DFT results

With DFT (r2SCAN), we obtain for Be9C3N2 in Immm a G-modulus of 133 GPa and a modulus of elasticity in tension of 325 GPa.
With r2SCAN+rVV10, we obtain for AcThO2N in P-3m1 a G-modulus of 44 GPa and a modulus of elasticity in tension of 118 GPa.
Calculations on Cs3Ta2As4O12Cl in R-3m with DFT (r2SCAN) yield a G-modulus of 22 GPa and a modulus of elasticity in tension of 54 GPa.
With DFT (r2SCAN), we obtain for Sr2MgCdAs2Se in P6_3mc a G-modulus of 33 GPa and a modulus of elasticity in tension of 81 GPa.
Calculations on RhCuAl2 in Cmme with r2SCAN+rVV10 yield a G-modulus of 104 GPa and a modulus of elasticity in tension of 262 GPa.
With r2SCAN+U, we obtain for Ni(IO3)2 in Pa-3 a G-modulus of 9 GPa and a modulus of elasticity in tension of 25 GPa.
Calculations on Ba3PtZrSe2S4 in P2_1/c with DFT (r2SCAN) yield a G-modulus of 23 GPa and a modulus of elasticity in tension of 57 GPa.
With DFT (r2SCAN), we obtain for BaB6C15N3 in R32 a G-modulus of 62 GPa and a modulus of elasticity in tension of 150 GPa.
Calculations on ZnZrO3 in R-3 with DFT (r2SCAN) yield a G-modulus of 41 GPa and a modulus of elasticity in tension of 114 GPa.
Calculations on YGa2Al in P-3m1 with DFT (r2SCAN) yield a G-modulus of 47 GPa and a modulus of elasticity in tension of 116 GPa.
In experiments on Cr3Si (Pm-3n), the shear modulus is 137 GPa and the Young's modulus is 351 GPa. With DFT-PBEsol, we obtain for A15 Cr3Si a G-modulus of 167 GPa and a modulus of elasticity in tension of 415 GPa.
With DFT (r2SCAN), we obtain for NiCuAu6In in P1 a G-modulus of 21 GPa and a modulus of elasticity in tension of 61 GPa.
With DFT (r2SCAN), we obtain for LaBi2O4Cl in P4/mmm a G-modulus of 31 GPa and a modulus of elasticity in tension of 81 GPa.
Measurements on VB2 (P6/mmm) find a Young's modulus of 510 GPa. With DFT (r2SCAN), we obtain for AlB2-type VB2 a G-modulus of 257 GPa and a modulus of elasticity in tension of 597 GPa.
Calculations on PbO in Aem2 with r2SCAN+rVV10 yield a G-modulus of 15 GPa and a modulus of elasticity in tension of 38 GPa.
Calculations on CuMg2InS4 in I-42m with DFT (r2SCAN) yield a G-modulus of 23 GPa and a modulus of elasticity in tension of 62 GPa.